First-principles data

N1 Sc2 (P63mc) by r2SCAN meta-GGA -> resistivity at 300 K 40.4 μΩ cm
MgTi2C (R3m) by r2SCAN meta-GGA -> lowest optical phonon at the zone centre (negative if imaginary) 114.6 cm⁻¹
TaGe2 (P6222) by r2SCAN meta-GGA -> calculated band gap 0.00 eV [observed: band gap = 0 eV (C40, a metal, no gap)]
K1 P1 Sr1 (F-43m) by HSE06 hybrid DFT -> calculated band gap 1.95 eV
SrCa3Ru4P4 (I4mm) by DFT (PBEsol) -> density of states within about 0.4 eV of the Fermi level 0.563 states/eV per atom, shear modulus (Hill average) 38.77 GPa, Young's modulus (Hill average) 89.12 GPa, highest zone-centre vibration of the computed cell 382.4 cm⁻¹, Poisson's ratio (Hill average) 0.149, longitudinal speed of sound in a polycrystal 4.388 km/s
Fe1 Ir3 (P4/mmm), under biaxial strain of +2.25% in the (001) plane, other dimensions fixed by PBEsol+SOC -> density of states within about 0.4 eV of the Fermi level 1.125 states/eV per atom, largest spin moment on one atom 2.519 μB, largest orbital moment on one atom, in size 0.119 μB
NbMoPd (P4/nmm), +1% biaxial strain in the (001) plane by DFT-LDA -> calculated band gap 0.00 eV
Ni1 Pt2 Zn1 (P4/mmm) by DFT (PBEsol) -> density of states within about 0.2 eV of the Fermi level 1.018 states/eV per atom, mean Fermi velocity 3.373 10⁵ m/s, spin polarisation near the Fermi level 0.50 %, shear modulus (Hill average) 78.24 GPa, Young's modulus (Hill average) 210.2 GPa, elastic constant C11 310.8 GPa
As1 B2 N1 (P-4m2), +1.6% [001] uniaxial strain by HSE06 hybrid DFT -> mean transverse strain -0.308 %
As1 In3 S2 (Immm) by HSE06 hybrid DFT (remark: without LO-TO splitting) -> highest zone-center phonon frequency 206 cm⁻¹
AgHg2InTe3Se (Cm) by DFT (PBEsol) -> transverse speed of sound in a polycrystal 1.423 km/s, elastic Debye temperature 149.8 K
Al1 Ge1 In3 O8 (Cm) by r2SCAN meta-GGA -> volume 12.2 Å³ per atom